DFT results

At the PBEsol on HSE06 geometries level, a Si–vacancy defect pair (SiHf–VO) in ferroelectric orthorhombic HfO2 (charge -1, spin 1/2, on the O site with 3 Hf at a mean 2.10 Å, about C1 symmetry, nucleus: O with 3 Hf at 2.08 to 2.12 Å, 2.73 Å from the atom with the most spin) (remark: the electron may be partly the host's own) shows an isotropic ¹⁷O hyperfine coupling a of -26.2 MHz, an axial ¹⁷O hyperfine coupling b (A∥ = a + 2b) of -3.47 MHz, a quadrupole coupling eQVzz/h of ¹⁷O of -1.28 MHz and a net spin on the atom (in its Voronoi cell) of 0.035 electrons.